DFT results

Calculations on LiHoO2 (I4_1/amd, #141) with HSE (remark: 4f levels left out) yield a calculated band gap of 5.87 eV.
With r²SCAN+rVV10, we obtain for Cs2PdI2Br2 (Cmmm, #65) a volume of 43.6 Å³ per atom.
With r²SCAN+rVV10, we obtain for Zr2IBr3 (P3m1) (gap: HSE06, wavelength: 589, thickness: 500) a calculated Kane energy of the transition across the least direct gap of 0.09 eV.
Calculations on monoclinic sodium nickel oxide with r²SCAN+rVV10 yield a calculated least direct gap of 0.60 eV.
With r²SCAN, we obtain for Sr3Zn6Ga2Ge4 (I4/mmm) a formation energy of -0.43 eV per atom.
With the learned potential PET-OMATPES, at its own relaxed structure and not DFT's, we obtain for Mn2CuPSe (P-6m2, #187) a volume in a learned potential, at its own relaxed structure of 17.19 Å³ per atom, a formation energy in a learned potential, at its own relaxed structures of -0.507 eV per atom and an energy above rivals in a learned potential, at its own relaxed structures of 119 meV per atom.
With r²SCAN+rVV10, we obtain for TlGa2F9 (P321, #150) a density of 5.82 g/cm³, an energy above competing phases of 33 meV/atom and a cohesive energy of 3.98 eV/atom.
Calculations on MoIr (P4/mmm, #123) with r²SCAN yield a magnetic moment of 0.00 μB per atom.
With r²SCAN, we obtain for Ra2GaNbO6 (Fm-3m, #225) a volume of 13.7 Å³ per atom.
Calculations on PHClF (P-1, #2) with CCSD(T) on pairs of molecules (with Hartree-Fock, MP2 and D4 for the rest) yield a lattice energy by CCSD(T) of 29.7 kJ/mol.
With r²SCAN, we obtain for Rb2HgF2 (P4/nmm, #129) a calculated band gap of 1.92 eV.
Calculations on Li4NiFe3O8 (C2/m, #12) with r²SCAN yield a density of 4.46 g/cm³, an energy above competing phases of 39 meV/atom and a cohesive energy of 4.76 eV/atom.